DFT results

According to r2SCAN+rVV10, Ag₄S₅Te(001) [P1̄] has a surface energy σ of 0.23 J/m^2.
According to HSE06, Mg₃Te₄Zn [P4̄3m] has a calculated band gap Eg of 2.76 eV.
At the HSE06 level, CdCu₂GeS₃Se [Cm] shows a net spin moment of 0.00 μB per atom.
At the G₀W₀@r2SCAN level, Sc3Cu2Ga [P-3m1] shows a hot-electron lifetime at 2 eV (G0W0) of 3.8 fs, a G0W0 electron inelastic mean free path at 2 eV of 1.06 nm, a G0W0 electron inelastic mean free path at 5 eV of 0.3 nm, a τh at 2 eV (G₀W₀) of 3.7 fs and an inelastic mean free path (IMFP) of 2 eV holes from G₀W₀ of 2.1 nm.
According to r2SCAN, AgInMg₂Se₄ [Pmn2₁] (temperature: 300) has a LTC in the direction of easiest heat flow at 300 K from the phonon Boltzmann equation at the r2SCAN level of 1.87 W m-1 K-1, a κL (avg., isotopically pure, 300 K, r2SCAN-BTE) of 1.80 W m-1 K-1, a four-phonon contribution to the total scattering rate of heat-carrying phonons at 300 K (r2SCAN) of 25.4 %, a phonon mean free path at 50% cumulative lattice thermal conductivity at 300 K (BTE, r2SCAN) of 58.8 nm, a r2SCAN phonon thermal conductivity in the a direction at 300 K from Boltzmann transport theory of 1.87 W m-1 K-1 and a lattice thermal cond. κ_latt ∥ b (T = 300 K, r2SCAN, Boltzmann eq.) of 1.68 W m-1 K-1.
At the r2SCAN level, Ga₂MgN₄Si [I4̄2m] shows a mass density of 4.70 g/cm3, an energy relative to competing phases of 29 meV per atom and a cohesive energy of the solid of 4.88 eV per atom.
According to PBEsol, Ga₅P₃Se₃ [Pmm2] (temperature: 300, grain: 20) has a c-axis lattice thermal conductivity at 300 K (BTE, PBEsol) of 6.47 W m-1 K-1.
At the AMSET (on r2SCAN's bands) level, InNaP₂Se₆ [P3̄1c] (wavelength: 213, thickness: 1000, diameter: 30, bias: 2, gap: HSE06, bands: semilocal) shows a photodiode electron mobility μn of 72.7 cm²/Vs and a mobility μp of holes in the photodiode material of 4.5 cm²/Vs.
According to Boltzmann equation in r2SCAN+U, monoclinic Gd₂MoO₆ has a wave-like tunneling fraction of the lattice thermal conductivity at 300 K from the Boltzmann transport equation with r2SCAN+U of 19.62 % and an average phonon linewidth-to-frequency ratio at 300 K from the Boltzmann transport equation with r2SCAN+U of 2.44 %.
According to r2SCAN, the (001) surface of NaAg2In5 [Immm] has a surface energy σ of 0.46 J/m^2.
According to HSE06, BeCu₂GeTe₄ [I4̄] has an enthalpy of formation of -0.28 eV per atom.
At the OFR2 level, MnNi₅ [Cmmm] shows a maximum local magnetic moment of 3.23 μB, a μ0M of 1.16 T, a magnitude of the spin polarisation of the Fermi-level density of states of 36 % and a ferromagnetic stabilization energy relative to the lowest competing magnetic order of 33 meV per magnetic atom.